DFT results

formula & method & remark & log10 of an upper bound on the rate constant in s⁻¹ (300 °C, in 100 Pa of N2) \\
\hline
the gas-phase reaction Ni(CH2CHCH2)Cp → NiCp + CH2CHCH2 & a collision-limit estimate on r2SCAN-D4//PBE0-D3(BJ) with Lindemann falloff & not checked against measurements & -11.1 \\
gas-phase reaction RuCl3 → RuCl2 + Cl & a collision-limit estimate on PBE0-D3(BJ) with Lindemann falloff & not checked against measurements; spin-orbit coupling is treated only roughly & -9.2 \\